First-principles data

According to r²SCAN, rhombohedral K3Al2F9 [R3m, No. 160] has a mass per unit volume of 2.86 g/cc, a ΔE vs. competing phases of 22 meV atom⁻¹ and a cohesive energy E_c of 4.82 eV/atom.